Calculated properties

Crystal  Space group  Case  Functional  Remark  Electron effective mass [m_0]
monoclinic H$_3$PO$_4$  Cm  under an applied pressure of 2 GPa  r2SCAN+D3(BJ)  -  0.49
titanite-type CaSi2O5  C2/c  -  GLLB-SC  -  0.48
C10H6Cl2N2S2  P-1  at 1 GPa  DFT (r2SCAN)  -  0.96
monoclinic HfSSe  C2/m  -  mBEEF  -  0.58
triclinic C$_4$H$_8$N$_2$O$_2$Se  P-1  +3% uniaxial strain parallel to [010]  DFT-LDA  doubtful  3.47
monoclinic Pb$_2$Sb$_2$Te$_3$S$_2$  Cm  -  DFT (r2SCAN)  -  0.27
triclinic C$_{14}$H$_{10}$Ga$_2$Cl$_4$O$_4$  P-1  -  rVV10  doubtful  4.89
tetragonal YScCu$_2$O$_2$Se$_2$  P4mm  -  DFT (r2SCAN)  -  2.04
monoclinic Cu$_3$AgCd$_2$Si$_2$O$_4$Te$_4$  C2  -  DFT (r2SCAN)  -  0.26
cubic BaSrInVO$_6$  F-43m  -  DFT (PBEsol)  -  2.06
brannerite-type ZnV$_2$O$_6$  C2/m  +1% uniaxial strain parallel to [001]  vdW-DF-cx  -  1.70
cubic K$_2$CaPbCl$_6$  Fm-3m  -  DFT (r2SCAN)  doubtful  0.71
half-Heusler TiNiPb  F-43m  -  SCAN+rVV10  -  0.82
monoclinic C$_4$H$_9$NO$_4$Se  Pc  under an applied pressure of 3 GPa  rVV10  doubtful: the cell isn't fully relaxed  2.02
LuAsO3  R3m  -  TASK  -  1.04
orthorhombic C$_4$H$_{10}$N$_2$O$_2$  Pnma  under biaxial strain of +0.8% in the (100) plane  PBEsol+D3  -  2.36
monoclinic ordered Hf$_{0.8}$Zr$_{0.2}$S$_2$  C2/m  sheared by +1.5% between the [010] and [001] axes  r2SCAN+D3(BJ)  doubtful  0.65
monoclinic ordered In$_{0.6}$Al$_{0.3}$Ga$_{0.1}$P  Pm  -  DFT (r2SCAN)  -  0.18
P2-type NaCoO$_2$  -  sheared by +3% between the [1-100] and [0001] axes  DFT (r2SCAN)  doubtful  1.15
PbFI  -  2D sheet  HSE03  -  0.31
monoclinic PbZrSi$_2$O$_7$  C2  constrained to the CaZrSi$_2$O$_7$ lattice  HLE16  doubtful  5.21
monoclinic C$_2$H$_8$FN$_4$O$_4$P  Cc  -1.5% strain along [001], no Poisson relaxation  HSE06+D3  -  3.16
NbOBrI2  C2/m  -0.5% biaxial strain in the (010) plane  rev-vdW-DF2  -  2.32
monoclinic In$_2$PbCl$_2$Br$_2$  C2/m  -  rVV10  -  0.50